First-principles data

| compound | space group | case | method | remark | result |
|---|---|---|---|---|---|
| Mn2RuSn | No. 119 | (001)-oriented surface, top layer half a layer of MnSn, then MnRu | r2SCAN | - | outward relaxation of surface Sn atoms relative to the slab center 0.00 Å; outward relaxation of surface Mn atoms relative to the slab center -0.36 Å |
| Dy2Ni2Al | No. 71 | (101)-oriented surface, top layer half a layer of Al, then Dy | r2SCAN | - | outward relaxation of surface Al atoms relative to the slab center -0.23 Å |
| Mg5AgIn4 | No. 123 | (001)-oriented surface, top layer half a layer of Mg, then In, Mg, In, Mg and Ag | r2SCAN | - | outward relaxation of surface Mg atoms relative to the slab center -0.48 Å |
| tetragonal spinel CuMn2O4 | - | (101)-oriented surface, top layer half a layer of Mn, then Cu | r2SCAN | - | outward relaxation of surface Mn atoms relative to the slab center -0.01 Å |
| Ti3Al4C6 | No. 166 | (0001)-oriented surface, top layer Al, then C | r2SCAN | - | outward relaxation of surface Al atoms relative to the slab center -0.07 Å |
| BaZnPF | No. 129 | (101)-oriented surface, top layer P, then ZnF | r2SCAN | - | outward relaxation of surface P atoms relative to the slab center -0.13 Å |
| SrCuSn2 | No. 63 | (110)-oriented surface, top layer Sr, then Sn | r2SCAN | - | outward relaxation of surface Sr atoms relative to the slab center -0.26 Å |
| Eu2PdH4 | No. 62 | (001)-oriented surface, top layer Eu, then 2 H | r2SCAN | - | outward relaxation of surface Eu atoms relative to the slab center -0.06 Å |
| AuCrS2 | R-3m | (01-15) surface, ending in half a plane of Au over S | r2SCAN | - | outward relaxation of surface Au atoms relative to the slab center -1.23 Å |
| In6S7 | No. 11 | (101)-oriented surface, top layer half a layer of In, then S | r2SCAN | - | outward relaxation of surface In atoms relative to the slab center -0.82 Å |
| La4As2O3S6 | No. 45 | (110)-oriented surface, top layer S, then As and S | r2SCAN | - | outward relaxation of surface S atoms relative to the slab center -0.28 Å |
| BaZnS2 | No. 62 | (101)-oriented surface, top layer Zn, then Ba | r²SCAN+rVV10 | - | outward relaxation of surface Zn atoms relative to the slab center -0.48 Å |
| LiErSe2 | R-3m | (10-14) surface, ending in LiErSe2 over LiErSe2 | r2SCAN | - | outward relaxation of surface Se atoms relative to the slab center 0.06 Å; outward relaxation of surface Li atoms relative to the slab center -0.16 Å; outward relaxation of surface Er atoms relative to the slab center -0.17 Å |
| Heusler Ni2TaGa | - | (100)-oriented surface, top layer half a layer of Ni, then TaGa | r2SCAN | - | outward relaxation of surface Ni atoms relative to the slab center -0.23 Å |
| Ba8IrPtAu2 | No. 10 | (10-1)-oriented surface, top layer 2 Ba, then 2 Ba and IrPtAu2 | r2SCAN | - | outward relaxation of surface Ba atoms relative to the slab center -0.10 Å |
| Ba2MgB2S6 | C2/m | (20-1) surface, ending in S over B | r2SCAN | - | outward relaxation of surface S atoms relative to the slab center -0.06 Å |
| YbTaO4 | No. 13 | (010)-oriented surface, top layer 2 O, then Yb | r2SCAN | - | outward relaxation of surface O atoms relative to the slab center -0.01 Å |
| Cu2SO4 | No. 70 | (001)-oriented surface, top layer CuO2, then S | r²SCAN+rVV10 | - | outward relaxation of surface Cu atoms relative to the slab center -0.16 Å; outward relaxation of surface O atoms relative to the slab center -0.01 Å |
| kyawthuite (BiSbO4) | - | (301)-oriented surface, top layer BiSbO4, then BiSbO4 | r2SCAN | - | outward relaxation of surface Bi atoms relative to the slab center -0.17 Å; outward relaxation of surface Sb atoms relative to the slab center -0.12 Å |
| RbSn2Br5 | No. 140 | (001)-oriented surface, top layer half a layer of Rb, then 2 Br | r²SCAN+rVV10 | - | outward relaxation of surface Rb atoms relative to the slab center -0.33 Å |
| NaHgPO4 | No. 63 | (100)-oriented surface, top layer O, then NaHgPO2 | r2SCAN | - | outward relaxation of surface O atoms relative to the slab center -0.07 Å |
| La3In5 | Cmcm | (111) surface, ending in La over La and 2 In | r2SCAN | - | outward relaxation of surface La atoms relative to the slab center -0.09 Å |
| Sr2Al | No. 12 | (001)-oriented surface, top layer Sr, then Sr and Al | r2SCAN | - | outward relaxation of surface Sr atoms relative to the slab center -0.10 Å |
| Ba2B2O5 | No. 14 | (001)-oriented surface, top layer half a layer of O, then BO, B, BaO2, Ba, O, O, Ba, BaO2, B, BO, 2 O and BO | r2SCAN | - | outward relaxation of surface O atoms relative to the slab center -1.11 Å |
| BaGe | No. 63 | (001)-oriented surface, top layer BaGe, then BaGe | r2SCAN | - | outward relaxation of surface Ba atoms relative to the slab center 0.27 Å; outward relaxation of surface Ge atoms relative to the slab center -0.14 Å |
| CuAl | No. 51 | (001)-oriented surface, top layer Al, then Cu | r2SCAN | - | outward relaxation of surface Al atoms relative to the slab center -0.09 Å |
| BaBi2O6 | No. 162 | (0001)-oriented surface, top layer half a layer of Ba, then 3 O | r2SCAN | - | outward relaxation of surface Ba atoms relative to the slab center -0.49 Å |
| tetragonal PbTeO3 | - | (110)-oriented surface, top layer half a layer of Pb2Te2, then 2 O | r2SCAN | - | outward relaxation of surface Pb atoms relative to the slab center 0.00 Å; outward relaxation of surface Te atoms relative to the slab center -0.22 Å |
| Ti2Co2Ir2GaAl | P-4m2 | (001) surface, ending in half a plane of TiGa over CoIr | r2SCAN | - | outward relaxation of surface Ti atoms relative to the slab center -0.19 Å; outward relaxation of surface Ga atoms relative to the slab center -0.13 Å |
| RbCON4H | No. 2 | (010)-oriented surface, top layer Rb, then O | r2SCAN | - | outward relaxation of surface Rb atoms relative to the slab center -0.23 Å |
| Ba2SmOsO6 | No. 225 | (111)-oriented surface, top layer half a layer of Sm, then Ba | r2SCAN | The ionisation energy lies outside the usual range, so it may be wrong | outward relaxation of surface Sm atoms relative to the slab center -0.19 Å |
| CuInSiTe4 | No. 82 | (100)-oriented surface, top layer half a layer of Te, then half a layer of Te and CuInSi | r²SCAN+rVV10 | - | outward relaxation of surface Te atoms relative to the slab center 0.03 Å |